ordered GeS1.5Se0.5, Se-site P (P_Se) in a sheet, 1 in every 6 substituted
functional: PET-OMAD-S (machine-learned potential)
ΔE_sub: 1.48 eV

H4PF (P63mc), Se substituting for F, 1 in 6
functional: PBEsol
ΔE_sub: 4.92 eV

Hf2CN (P4/mmm), Cl substituting for N, 1 in 8
functional: PBE
ΔE_sub: 4.02 eV

vacancy-ordered double perovskite rubidium hexabromotellurate (No. 225), Rb-site Cs (Cs_Rb), 1 in every 8 substituted
functional: r²SCAN
ΔE_sub: -0.25 eV

TiNiSi4 (R-3m), Ge substituting for Si (7-fold site), 1 in 16
functional: PBEsol
ΔE_sub: 0.29 eV

ordered InP0.8As0.2 (No. 8), P-site S (S_P) (site 3 of 4), 1 in every 12 substituted
functional: PBEsol
remark: doubtful
ΔE_sub: -0.09 eV

SnCuO2 (No. 99), Cu-site Mg (Mg_Cu), 1 in every 8 substituted
functional: LDA
remark: doubtful: it includes the strain energy of another functional's geometry
ΔE_sub: -3.89 eV

sphalerite-type cadmium selenide, Se-site I (I_Se), 1 in every 16 substituted
functional: PBEsol+D3(BJ)
remark: doubtful: it includes the strain energy of another functional's geometry
ΔE_sub: 0.52 eV

ordered Al0.25In0.75P (No. 215), Al-site Hg (Hg_Al), 1 in every 4 substituted
functional: r²SCAN
remark: doubtful
ΔE_sub: 2.46 eV

TaMoS2Se2 (No. 187), Ta-site Re (Re_Ta), 1 in every 4 substituted
functional: optB88-vdW
ΔE_sub: 1.00 eV

GaAlNP (No. 156), P-site Te (Te_P) (next to 1 Al and 3 Ga), 1 in every 8, with -1% equibiaxial strain parallel to (0001) in the ordered crystal's frame
functional: PBE+D3
remark: doubtful: it includes the strain energy of another functional's geometry
ΔE_sub: 2.14 eV

4H-silicon carbide (No. 186), C-site P (P_C) (site 1 of 2), -1.6% (0001) epitaxial strain, dopant fraction 1/16
functional: LDA
remark: doubtful: it includes the strain energy of another functional's geometry
ΔE_sub: 3.24 eV

B12AsP (No. 160), B-site C (C_B) (site 1 of 4), 1 in every 48 substituted
functional: r2SCAN+D3(BJ)
remark: doubtful: it includes the strain energy of another functional's geometry
ΔE_sub: 3.07 eV

BiSbSe2Te, Te-site Cl (Cl_Te) in a sheet, 1 in every 7 substituted
functional: SevenNet-l3i5+D3(BJ) (machine-learned potential)
ΔE_sub: -1.17 eV

TiSiC2 (No. 160), C-site B (B_C) (next to 1 Si and 3 Ti), 1 in every 14 substituted
functional: PBE
remark: doubtful: it includes the strain energy of another functional's geometry
ΔE_sub: 2.36 eV

AlBNP (No. 156), Al-site Ge (Ge_Al), 1 in every 9 substituted
functional: PBE+D3(BJ)
ΔE_sub: 1.77 eV

corundum-type indium oxide, In-site Ge (Ge_In), 1 in every 12 substituted
functional: r²SCAN
ΔE_sub: 1.45 eV

Co2PtPdSi4 (Pm), Ni substituting for Co (next to 2 Co, 2 Pt and 6 Si), 1 in 8
functional: PET-OMat-S (machine-learned potential)
ΔE_sub: 0.19 eV

Ga4Al2As5Sb (No. 156), As-site Te (Te_As) (site 2 of 5), 1 in every 15 substituted
functional: PBE
remark: doubtful
ΔE_sub: 0.76 eV

NbSiAs (No. 129), Nb-site Ta (Ta_Nb), 1 in every 8 substituted
functional: r²SCAN
ΔE_sub: 0.31 eV

ordered Sc0.75Al0.25N (No. 65), N-site C (C_N) (next to 1 Al and 5 Sc), 1 in every 16 substituted
functional: SevenNet-l3i5 (machine-learned potential)
ΔE_sub: 3.20 eV

CoNiCu2 (P4mm), Ir substituting for Cu (next to 8 Cu and 4 Ni), under -3.6% of biaxial strain in the (001) plane, 1 in 18
functional: PET-OMat-S (machine-learned potential)
ΔE_sub: 0.75 eV

Ge5Si (No. 156), Si-site B (B_Si), 1 in every 4 substituted
functional: PET-OMat-S (machine-learned potential)
ΔE_sub: 0.95 eV

Ti4Si3Ge (Fmmm), Zr substituting for Ti (site 2 of 2), 1 in 16
functional: PET-MAD-S 1.6 (machine-learned potential)
ΔE_sub: 0.17 eV